CdZnH₂F₂ in Cmmm, no. 65, at 15 GPa by DFT-PBEsol -> cell volume per atom 9.9 Å^3/atom
ZrPtSi₄ in Amm2, no. 38 by DFT (LDA) -> DOS near E_F (about ±0.2 eV) 0.472 states/eV per atom